DFT results

| Compound | Space group | System | Functional | Remark | ΔEf [eV] |
|---|---|---|---|---|---|
| Nb2TaSiC4 | P3m1, #156 | neutral C interstitial (C_i), 32-atom cell, from the pure elements | DFT-LDA | doubtful: it includes the strain energy of another functional's geometry | 1.61 |